crystal	space group	system	functional	maximum PF/τ at 300 K with a Seebeck coefficient of at least 100 μV/K in magnitude [×10¹⁰ W/(m K² s)]
MgGeP2 (magnesium germanium phosphide)	I-42d	holes	HSE06+SOC	10